Simulation summary

At the kinetic Monte Carlo on r²SCAN (VASP) level, O_ads on Ir(111) covered with one monolayer of Pt and then dosed with 3 L of O₂ at 350 K shows an O adatom coverage of 0.00 ML.
According to kinetic Monte Carlo on r²SCAN (VASP, hop ceiling: 20), O-covered Ru(0001) prepared by dosing 30 L of O₂ at 400 K has an O adatom coverage of 0.46 ML.
According to kinetic Monte Carlo on the mean of r²SCAN and BEEF-vdW, O-covered W(110) prepared by dosing 1000 L of O₂ at 250 K has an O adatom coverage of 1 ML.
At the kinetic Monte Carlo on the mean of r²SCAN and BEEF-vdW level, O-covered Zr(0001) prepared by dosing 1 L of O₂ at 300 K shows an O adatom coverage of 0.17 ML.
At the kinetic Monte Carlo on PET-MAD (a learned potential) level, O_ads on Pt(111) covered with one monolayer of Rh and then dosed with 3 L of O₂ at 350 K shows an O adatom coverage of 0.53 ML.
According to kinetic Monte Carlo on PET-MAD (a learned potential), O_ads on W(110) covered with one monolayer of Mo and then dosed with 3 L of O₂ at 300 K has an O adatom coverage of 0.55 ML.
According to kinetic Monte Carlo on the mean of r²SCAN and BEEF-vdW, O-covered Pd(111) prepared by dosing 30 L of O₂ at 400 K has an O adatom coverage of 0.10 ML.
At the kinetic Monte Carlo on r²SCAN (our DFT code) level, O-covered Rh(111) prepared by dosing 100 L of O₂ at 300 K shows an O adatom coverage of 0.35 ML.
According to kinetic Monte Carlo on r²SCAN (our DFT code), O_ads on Ru(0001) covered with one monolayer of Pd and then dosed with 100 L of O₂ at 300 K has an O adatom coverage of 0.00 ML.
According to kinetic Monte Carlo on the mean of r²SCAN and BEEF-vdW, O-covered Al(111) prepared by dosing 10 L of O₂ at 450 K (remark: a bulk oxide is more stable) has an O adatom coverage of 0.61 ML.
According to kinetic Monte Carlo on the mean of r²SCAN and BEEF-vdW, O-covered Mo(110) prepared by dosing 1000 L of O₂ at 250 K has an O adatom coverage of 1 ML.
According to kinetic Monte Carlo on the mean of r²SCAN and BEEF-vdW, O_ads on Au(111) covered with one monolayer of Pd and then dosed with 300 L of O₂ at 600 K has an O adatom coverage of 0.23 ML.
At the kinetic Monte Carlo on PET-MAD (a learned potential) level, oxygen on Re(0001), after 10 L of O2 at 450 K shows an O adatom coverage of 0.72 ML.
At the kinetic Monte Carlo on the mean of r²SCAN and BEEF-vdW level, O-covered Nb(110) prepared by dosing 30 L of O₂ at 400 K (remark: a bulk oxide is more stable) shows an O adatom coverage of 0.86 ML.
According to kinetic Monte Carlo on the mean of r²SCAN and BEEF-vdW, O_ads on Ir(111) covered with one monolayer of Rh and then dosed with 30 L of O₂ at 200 K has an O adatom coverage of 0.48 ML.
According to kinetic Monte Carlo on PET-MAD (a learned potential), O-covered Os(0001) prepared by dosing 100 L of O₂ at 300 K has an O adatom coverage of 0.92 ML.